Compound  Symmetry  Case  Theory  Remark  Result  experiment
Ti3Ag  Pm-3m  (111) surface, 9.3 Å film  SevenNet-l3i5 (machine-learned potential)  -  surface energy 0.97 J m⁻²  -
Sb2Se3  C2/m  -  PBE+D3(BJ)  -  a-axis lattice constant 6.971 angstrom; unit cell dimension b 4.024 angstrom; cell parameter along the c axis 9.640 angstrom; crystal density 6.080 g/cc; avg. NN distance r_NN 2.836 angstrom; average bond length from Se to its 3 closest atoms 2.859 angstrom  Sb2Se3 (orthorhombic, Pnma): density = 5.84 g/cm³
ordered Cd0.5Zn0.5Se(11-20) slab  P3m1  6.2 Å thin film  PBEsol  -  E_vac − E_CBM 3.92 eV  -
MnP-type NiSi  Pnma  (001) surface, 5.5 Å film  PET-OMat-S (machine-learned potential)  -  surface energy 1.79 J m⁻²  -
wurtzite InP(10-10) slab  -  14.6 Å thin film  revPBE  doubtful: it includes the strain energy of another functional's geometry  surface energy 0.45 J m⁻²  InP (F-43m): surface energy = 0.86 J/m² ((110) face, fracture surface energy)
CoFe  -  thin film exposing the (110) face, ca. 8 Å thick, outermost cobalt exchanged for nickel  PBEsol  -  avg. NN distance r_NN 2.397 angstrom; vertical height h between the lowest and highest atoms 6.070 angstrom; minimum distance d_min from a substitution site to any atom in the rest of the slab 2.367 angstrom  -
Sn2CdBeP4(100) slab  I-4  14.2 Å thin film  PBE  doubtful: the gap is so narrow that the bands may be crossed or inverted  calculated electronic band gap 0.12 eV  -
MoSi2-type CuHf2(110) slab  -  4.4 Å thin film  LDA  -  work function φ 4.24 eV  -